{"formula": "MoSi2-type Zr2Pd", "sg": "I4/mmm", "case": "+3% shear strain between [110] and [001]", "xc": "r²SCAN", "remark": "without LO-TO splitting", "highest zone-center phonon [cm⁻¹]": 231}
{"formula": "ZnTe", "sg": "P6422", "case": "+2.25% uniaxial strain along [0001]", "measured": "unstrained ZnTe (F-43m): band gap 2.3 eV (300 K)", "xc": "DD-RSH-CAM", "calculated band gap [eV]": 1.5}
{"formula": "Zn2HfSnO6", "sg": "R3", "xc": "PBEsol", "formation energy [eV per atom]": -2.1}
{"formula": "Ca2ZnSi", "sg": "Amm2", "xc": "r2SCAN-L", "formation energy [eV per atom]": -0.4}
{"formula": "Ti2RuPdGa2", "sg": "P-6m2", "case": "under 12 GPa", "xc": "PBEsol", "remark": "without LO-TO splitting", "highest zone-center phonon [cm⁻¹]": 334}
{"formula": "CoNi2Al3", "sg": "P4/mmm", "xc": "HSE06", "remark": "doubtful: it includes the strain energy of another functional's geometry", "formation energy [eV per atom]": -0.6}
{"formula": "Sr2In2O5", "sg": "C2/m", "xc": "MS-PBEl", "remark": "doubtful: it includes the strain energy of another functional's geometry", "formation energy [eV per atom]": -2.0}
{"formula": "LiAuTe", "sg": "P63mc", "xc": "PET-MAD-S 1.6 (machine-learned potential)", "volume [Å³ per atom]": 22}
{"formula": "AlB2-type TiB2", "sg": "P6/mmm", "xc": "HISS", "density of states within about 0.4 eV of the Fermi level [states/eV per atom]": 0.106}
{"formula": "BeCd2Zn5Se8", "sg": "R3m", "xc": "PBEsol", "elastic Debye temperature [K]": 251.6}
{"formula": "L12 PtCo3", "xc": "HSE06", "magnetic moment [μB per atom]": 1.6}
{"formula": "Zr3TiSi4", "sg": "Pm", "xc": "r²SCAN", "lattice constant a [Å]": 5.246, "lattice constant b [Å]": 3.755, "lattice constant c [Å]": 6.898, "density [g/cm³]": 5.302, "mean distance to the nearest neighbour [Å]": 2.571, "β of the conventional cell [°]": 90.58}
{"formula": "Cd6Si2N", "sg": "Fm-3m", "xc": "r²SCAN", "density [g/cm³]": 7.109, "mean distance to the nearest neighbour [Å]": 2.498, "lattice constant a [Å]": 8.861, "mean distance from the Cd site to its first shell of neighbours [Å]": 2.316}
{"formula": "Sr4Al6O12Te sodalite", "xc": "MACE-MPA-0 (machine-learned potential)", "volume [Å³ per atom]": 19}
{"formula": "ordered Sr0.5Ca0.5Bi2O4", "sg": "Cm", "xc": "rVV10", "shear modulus (Hill average) [GPa]": 19.34, "Young's modulus (Hill average) [GPa]": 48.70, "highest zone-centre vibration of the computed cell [cm⁻¹]": 630.0, "energy of mixing from SrBi2O4 and CaBi2O4 in the C2/m structure [meV/atom]": 2.889, "Poisson's ratio (Hill average)": 0.259}
{"formula": "BaSrCa2Sb2O", "sg": "I4mm", "case": "-3.6% biaxial strain in the (001) plane", "xc": "PBEsol0", "calculated band gap [eV]": 1.6}
{"formula": "Nb3Ru4Mo", "sg": "P4/mmm", "case": "keeping the Nb3W4Mo lattice", "xc": "r²SCAN", "mean distance to the nearest neighbour [Å]": 2.729, "mean distance from the Ru site to its first shell of neighbours [Å]": 2.882}
{"formula": "Al6P5As", "sg": "P-4m2", "xc": "r²SCAN", "hole mass (harmonic mean over directions) [m_e]": 0.386}
{"formula": "HfIrSn", "sg": "F-43m", "xc": "r²SCAN", "remark": "without LO-TO splitting", "highest zone-center phonon [cm⁻¹]": 157}
{"formula": "LaIrAl6", "sg": "P4/mmm", "xc": "r²SCAN", "formation energy [eV per atom]": -0.6}
{"formula": "InGaBP3", "sg": "Cm", "xc": "r²SCAN", "volume [Å³ per atom]": 19}
{"formula": "Cu2Sn", "sg": "P-3m1", "xc": "PET-OMAD-S (machine-learned potential)", "remark": "doubtful", "volume [Å³ per atom]": 15}
{"formula": "YCo2SiAs", "sg": "I4mm", "xc": "r²SCAN", "lowest optical phonon at the zone centre (negative if imaginary) [cm⁻¹]": 157.0}
{"formula": "LiBa2TiO6", "sg": "Fm-3m", "xc": "vdW-DF-C09", "remark": "doubtful: a missing or small moment may come from starting with too little spin, or none", "density of states within about 0.2 eV of the Fermi level [states/eV per atom]": 1.372, "largest spin moment on one atom [μB]": 0.000}
{"formula": "GaAl5PAs5", "sg": "P3m1", "case": "+2.4% biaxial strain in the (0001) plane, other dimensions held", "xc": "DD-r2SCANH", "calculated band gap [eV]": 2.0}
{"formula": "CaBiS2Br", "sg": "C2/m", "xc": "r2SCAN+D3(BJ)", "hole mass (harmonic mean over directions) [m_e]": 2.440}
{"formula": "K3CrMo2O6", "sg": "C2/m", "xc": "PBEsol+DMFT", "remark": "not the ground state", "largest lasting moment of a d shell in the paramagnet [μB]": 2.803, "largest instantaneous moment of a d shell [μB]": 2.961}
{"formula": "BaMnAs", "sg": "P4/nmm", "xc": "vdW-DF-C09", "magnetic moment [μB per atom]": 0.6}
{"formula": "LiGePSe", "sg": "R3m", "xc": "HSE06", "formation energy [eV per atom]": -0.5}
{"formula": "PdPtH6", "sg": "R-3", "xc": "PBEsol", "volume [Å³ per atom]": 8}
{"formula": "Cu3InGa2Te6", "sg": "Cm", "xc": "HSEsol", "calculated band gap [eV]": 0.0}
{"formula": "Nb2VMo", "sg": "Fm-3m", "xc": "PBEsol", "volume [Å³ per atom]": 16}